NaGe$_{30}$MoTe$_{8}$Se$_{24}$(0001) slab in No. 160 / r2SCAN+rVV10 / specific surface energy: 0.35 J m-2
Ga$_{3}$CdY$_{2}$Ge(001) slab in No. 11 / r2SCAN / specific surface energy: 0.74 J m-2
CuP(100) slab in No. 61 / r2SCAN / specific surface energy: 0.64 J m-2
TaTi$_{3}$O$_{3}$N(411) slab in No. 38 / r2SCAN / specific surface energy: 1.99 J m-2
AgHgCdTe3 in P-1, (104) surface / r2SCAN+rVV10 / specific surface energy: 0.36 J m-2
MoAs$_{2}$Se(001) slab in No. 2 / r2SCAN+rVV10 / specific surface energy: 0.55 J m-2
Al$_{3}$CuPN$_{5}$(001) slab in No. 4 / r2SCAN / specific surface energy: 2.12 J m-2
TiZrC(111) slab in No. 216 / r2SCAN / specific surface energy: 2.29 J m-2